First-principles data

According to SOGGA, VMoNi$_{14}$ (space group #44) has an electronic density of states near the Fermi level (within about 0.4 eV) of 1.526 states/eV per atom.
At the PBEsol level, Ni$_2$PdSn$_2$ (space group #156) ((0001) plane strained biaxially by +1.5%, remaining dimensions unchanged) shows an electronic density of states near the Fermi level (within about 0.2 eV) of 0.461 states/eV per atom, a strain energy per atom of 7.472 meV per atom and an average in-plane stress (σ$_{xx}$ + σ$_{yy}$)/2 (tensile > 0) of 4.908 GPa.
At the PBEsol level, CaPbGe$_2$O$_6$ (space group #225) (remark: without LO-TO splitting) shows a maximum zone-center phonon frequency (no LO-TO splitting) of 799 cm⁻¹.
According to MACE-MPA-0 (machine-learned potential), HfZrTi2Nb4Ge4 (space group Amm2) (+1% uniaxial strain along [100]) has a V/N of 18.1 A^3/atom.
At the HSE06 level, WSn2S6 (space group R-3) shows a theoretical E$_{gap}$ of 0.00 eV.
According to r2SCAN+D3(BJ), HfZrS$_6$ (space group #6) has a median optical transition energy E$_{med}$ of 5.618 eV.
According to TM, La2RhNiB2N2 (space group P-4m2) has a heat of formation of -1.09 eV/atom.
At the vdW-DF-C09 level, V$_2$CrS$_4$Se$_2$ (space group #156) shows a theoretical E$_{gap}$ of 0.00 eV.